Task: estimate the r2SCAN+rVV10 result for wurtzite ZnO with Ca on 8.33% of the cation sites ((0001) film at +1% biaxial strain, one quasi-random Zn44Ca4O48 cell) (remark: the same calculation in HSE06 missed its lab check).
Answer: calculated electronic band gap (counting any defect levels) 1.46 eV

Q: What does HSE06 on r2SCAN+rVV10 geometries give for cerium-doped HfO₂, antipolar orthorhombic phase (Pbca), dopant concentration 6.25% of cation sites (coherent with the (111) plane of the polar phase at 0% biaxial strain, in its own most stable orientation, one SQS supercell (Hf₃₀Ce₂O₆₄)) (remark: not checked against measurements)?
A: The calculated electronic band gap (counting any defect levels) is 4.14 eV.

Task: estimate the HSE06 on r2SCAN+rVV10 geometries result for Mg-Zr co-doped wurtzite AlN with 4.17% Mg and 4.17% Zr on the cation sites (zero external stress, single Al₄₄Mg₂Zr₂N₄₈ SQS cell, concerted ferroelectric switching via layered hexagonal geometry).
Answer: calculated electronic band gap (at the transition state) 3.90 eV

Task: estimate the HSE06 on r2SCAN+rVV10 geometries result for antipolar orthorhombic Pbca HfO₂ with an uncompensated oxygen-vacancy concentration of 3.12% of O sites (in its most stable orientation for a coherent match to the (111) plane of the polar polymorph under -2% biaxial strain, Hf₃₂O₆₂ supercell) (remark: not checked against measurements).
Answer: calculated electronic band gap (counting any defect levels) 2.35 eV

Q: What does HSE06 on r2SCAN+rVV10 geometries give for perovskite BaTiO3 ((001) film at +1% biaxial strain, space group Amm2) (remark: not checked against measurements)?
A: The calculated electronic band gap is 3.73 eV.

Q: What does HSE06 on r2SCAN+rVV10 geometries give for polar orthorhombic (Pca21) Hf0.5Zr0.5O2 with S on 3.12% of the anion sites (stress-free, Hf₁₆Zr₁₆O₆₂S₂ SQS supercell, one configuration) (remark: not checked against measurements)?
A: The calculated electronic band gap (counting any defect levels) is 3.95 eV.

Task: estimate the HSE06 on r2SCAN+rVV10 geometries result for polar orthorhombic (Pca21) HfO2 with In on 3.12% of the cation sites and Nb on 3.12% of the cation sites (stress-free, one quasi-random Hf30InNbO64 cell) (remark: not checked against measurements).
Answer: calculated electronic band gap (counting any defect levels) 4.64 eV

Q: What does LDA give for wurtzite GaN with Dy on 4.17% of the cation sites (stress-free, one quasi-random Ga46Dy2N48 cell) (remark: the same calculation in HSE06 missed its lab check; 4f levels left out)?
A: The calculated electronic band gap (counting any defect levels) is 2.14 eV.

Q: What does HSE06 give for polar orthorhombic (space group No. 29) HfO₂ co-substituted with Al (6.25% of cation sites) and Y (6.25% of cation sites) plus compensating O-site vacancies (3.12% of O sites) (stress-free, Hf₂₈Al₂Y₂O₆₂ SQS supercell, one configuration) (remark: not checked against measurements; the polar phase is strongly distorted)?
A: The calculated electronic band gap (counting any defect levels) is 5.78 eV.

Task: estimate the LDA result for cerium-doped tetragonal-phase HfO₂ (P42/nmc), doping level 3.12% of cation sites (stress-free, Hf₃₁CeO₆₄ SQS supercell, one configuration) (remark: not checked against measurements).
Answer: calculated electronic band gap (counting any defect levels) 2.50 eV

Task: estimate the HSE06 on r2SCAN+rVV10 geometries result for Mg/Si co-doped rocksalt AlN with 4.17% Mg and 4.17% Si on the cation sites (stress-free, Al₄₄Mg₂Si₂N₄₈ SQS supercell, one configuration) (remark: this method missed its lab check).
Answer: calculated electronic band gap (counting any defect levels) 5.35 eV

Task: estimate the HSE06 result for wurtzite Al₀.₆₇Sc₀.₃₃N:Zn (6.25% of cation sites) with compensating N vacancies (2.08% of N sites) (stress-free, Al₂₉Sc₁₆Zn₃N₄₇ SQS supercell, one configuration) (remark: this method missed its lab check).
Answer: calculated electronic band gap (counting any defect levels) 2.65 eV

Q: What does DD-PBE0 on r2SCAN+rVV10 geometries give for perovskite-phase SrTiO₃ ((110) film clamped to the lattice of CaRuO3, space group Imm2) (remark: not checked against measurements)?
A: The calculated electronic band gap is 3.41 eV.

Task: estimate the HSE06 on r2SCAN+rVV10 geometries result for polar orthorhombic (Pca21) ZrO2 with Sn on 6.25% of the cation sites (stress-free, one quasi-random Zr30Sn2O64 cell, uniform polarization reversal through the tetragonal structure).
Answer: calculated electronic band gap (at the transition state) 5.52 eV

Task: estimate the LDA result for Pbcn-phase HfO₂ with Co substituting 3.12% of the cations, compensated by O vacancies at 1.56% of O sites (stress-free, Hf₃₁CoO₆₃ SQS supercell, one configuration) (remark: not checked against measurements).
Answer: calculated electronic band gap (counting any defect levels) 0.15 eV

Task: estimate the HSE06 result for polar orthorhombic (Pca21) ZrO₂ with Cd on 3.12% of the cation sites and compensating vacancies on 1.56% of the O sites (stress-free, Zr₃₁CdO₆₃ SQS supercell, one configuration) (remark: not checked against measurements).
Answer: calculated electronic band gap (counting any defect levels) 4.73 eV